DFT results

HSE06 run on AuCu4 (#71), (010) surface, 7.1 Å thick film finished: work function = 4.3 eV
PBEsol run on Y5Ni2Sn (#69), neutral vacant Sn site (Va_{Sn}), vs. pure elements, 32 atoms/cell finished: E_form = 2.8 eV
optPBE-vdW run on Li3LaAt6 (#5), neutral La on the Li site (La_{Li}) (site 2 of 3), vs. pure elements, 30 atoms/cell (remark: doubtful: it includes the strain energy of another functional's geometry) finished: E_form = 0.9 eV
HSE06 run on NiAl5 (P4/mmm), (110) surface, 3.9 Å film finished: work function = 4.5 eV